Calculated properties

formula; space group; functional; volume per atom [Å^3/atom]
LiCaMg3B3N6; R-3m; PBEsol; 10.5
AlBN2; P-6m2; LDA; 10.7
SnZrSSe3; Cm; PBE+D3(BJ); 24.6
GaAlTeO6; P-421m; SevenNet-l3i5 (machine-learned potential); 10.4
B2 ZnTi; -; PBEsol; 14.9
Na2HF; P4/mmm; r2SCAN+D3(BJ); 12.5
MoW3S6O2; Cm; PET-MAD-S 1.6+D3(BJ) (machine-learned potential); 16.6
Zn2Cd2SeS3; Fmm2; PBEsol; 22.7